Calculated properties

PBEsol ΔSCF on r²SCAN geometries predicts that the P-C pair (P_C–Cᵢ) in 4H-carborundum (P6₃mc) (4H polytype, charge +1, on the C site with 4 Si at 1.89 Å, atom: P with 1 C at 1.87 Å and 4 Si at 2.14 to 2.28 Å, part of the defect) (remark: such values missed their lab check, which had only other elements) has a P 2p BE shift referenced to the phosphorus-on-silicon defect with charge +1 of -2.14 eV.
r2SCAN predicts that an N-Si2Ga dangling bond near the polar GaN/Si₃N₄ interfaces (1.3 Å into the amorphous Si3N4 from interface 1, the Ga face, (0001), of GaN against Si3N4, total charge 0, reaction: N-H + H′2 → N-H′ + HH′) (remark: one path at one site in one model; an end point may not be fully relaxed; more than one step, with one saddle converged; the path dips below its end; only H's modes are counted; not checked against measurements) has a ZPE(TS) − ZPE(initial state), H isotope of -0.138 eV, a change in forward barrier height due to zero-point energy, deuterated of -0.098 eV, a ΔZPE‡_rev (H) of -0.137 eV, a zero-point vibrational energy correction to the reverse activation barrier, deuterium isotope of -0.097 eV, a ΔZPE of reaction for H of 0.000 eV and a reaction ZPE change, products minus reactants, with D of 0.000 eV.
ωB97M-V//PBE0-D3(BJ) gives the gas-phase reaction AlH2(vinyl) → AlH + C2H4 (remark: not checked against measurements) a ΔH_298K for the reaction of 120.2 kJ/mol, a reaction Gibbs free energy at 298 K and 1 bar of 85 kJ/mol, a reaction Gibbs free energy at 500 K and 1 bar of 61 kJ/mol and a reaction Gibbs free energy at 700 K and 1 bar of 38 kJ/mol.
r²SCAN on HSE06 geometries predicts that the B-B pair (B_Si–B_Si) in alpha-quartz silicon(IV) oxide (P3₂21) (charge -1, spin 1/2, about C1 symmetry) has a total spin population on the B atoms of -0.03 electrons, a total spin population on the O atoms of 1.02 electrons and a total spin population on the Si atoms of 0.00 electrons.